Calculated properties

Compound, Space group, System, Functional, Remark, Result
La2RhSi3, P6/mmm, "neutral La-on-Rh antisite, 24-atom cell", r²SCAN+SOC, -, "near-Fermi-level density of states (DOS, window half-width ≈ 0.4 eV) 0.442 states/eV per atom"
trigonal VNbC, "P3m1, No. 156", "Ge substituting for C (Ge(C)) (next to 6 V), 1 out of 12", HSE, -, "near-Fermi-level density of states (DOS, window half-width ≈ 0.4 eV) 0.373 states/eV per atom"
tetragonal CoMgGe(100) surface, "P4/nmm, No. 129", thickness t = 13.4 Å, r²SCAN+rVV10, -, "near-Fermi-level density of states (DOS, window half-width ≈ 0.2 eV) 0.720 states/eV per atom"
monoclinic WSi7C8, "Pm, No. 6", "Ge substituting for C (Ge(C)) (site 2 of 8), 1 out of 16", r²SCAN+SOC, doubtful: it includes the strain energy of another functional's geometry, substitution energy 4.32 eV
cubic AlCu4Sc, "F-43m, No. 216", "Zn substituting for Al (Zn(Al)), 1 out of 4", HSE, -, "near-Fermi-level density of states (DOS, window half-width ≈ 0.4 eV) 0.262 states/eV per atom"
tetragonal Au5Pd4(110) surface, "I4/mmm, No. 139", thickness t = 12.0 Å, MS0, -, "near-Fermi-level density of states (DOS, window half-width ≈ 0.2 eV) 0.750 states/eV per atom"
wolframite indium orthotantalate, "P2/c, No. 13", "Lu substituting for Ta (Lu(Ta)), 1 out of 4", vdW-DF2, -, total spin magnetic moment of the cell 2 Bohr magnetons; largest single-site spin moment (m_max) 0.555 Bohr magnetons
ZrPtGa2, Pnma, "neutral Ga vacancy (next to 3 Ga, 2 Pt and 4 Zr), 32-atom cell, from the pure elements", HSE, doubtful: it includes the strain energy of another functional's geometry, defect formation energy 2.47 eV
tetragonal CuLuAs2, "P4/nmm, No. 129", -, GGA-PBEsol, -, "near-Fermi-level density of states (DOS, window half-width ≈ 0.4 eV) 0.248 states/eV per atom"
monoclinic SrSeO3 (strontium selenite), "P21/m, No. 11", "(001) surface plane, thickness t = 6.2 Å", r²SCAN, -, E_vac − E_CBM 0.93 eV
1T-titanium(IV) telluride, -, "Au substituting for Ti (Au(Ti)), 1 out of 9", rev-vdW-DF2, -, cell length a 3.794 angstrom; cell parameter along the c axis 6.406 angstrom; average distance from the dopant site to its 6 nearest neighbors 2.847 angstrom; atomic volume change ΔΩ/Ω0 0.557 %
orthorhombic Al5NiPtBa(100) surface, "Imm2, No. 44", thickness t = 8.2 Å, GGA-PBEsol, -, "near-Fermi-level density of states (DOS, window half-width ≈ 0.2 eV) 0.597 states/eV per atom"
K2ThF6, P-62m, "O substituting for F (10-fold site), 5.56% O", HSE, -, cell length a 6.663 angstrom; cell parameter along the c axis 3.832 angstrom; average distance from the dopant site to its 10 nearest neighbors 2.656 angstrom; atomic volume change ΔΩ/Ω0 0.850 %
tetragonal GaNiPdMn(100) surface, "I-4m2, No. 119", thickness t = 9.5 Å, GGA-PBEsol, -, vacuum work function 4.45 eV
tetragonal Nb4Ta3, "I4/mmm, No. 139", -, GGA-PBEsol, -, calculated energy band gap 0.00 eV
anti-NiAs-type niobium(III) nitride, -, "Ge substituting for Nb (Ge(Nb)), 1 out of 18", HSE, -, "near-Fermi-level density of states (DOS, window half-width ≈ 0.4 eV) 0.185 states/eV per atom"